First-principles data

monoclinic ThLi2Cs2O4 in C2/m by DFT (r2SCAN) -> electron effective mass m* 0.62 m0
tetragonal Al2CdTe4 in P-42m by DFT (PBEsol) -> electron effective mass m* 0.25 m0
orthorhombic NaO (sodium peroxide) in Immm by BLYP -> electron effective mass m* 0.81 m0
cubic PbOsTaLi in F-43m by DFT-LDA -> electron effective mass m* 0.46 m0
monoclinic Pb4SSe2Te in P2/m by DFT (r2SCAN) (remark: doubtful) -> electron effective mass m* 0.16 m0
tetragonal MgBa2S2I2 in I4/mmm by DFT (r2SCAN) -> electron effective mass m* 0.50 m0
tetragonal Cd6SeTe5 in P-4m2 by DFT (r2SCAN) -> electron effective mass m* 0.09 m0
trigonal CuLaMgP2 in P3m1 by DFT (PBEsol) -> electron effective mass m* 0.47 m0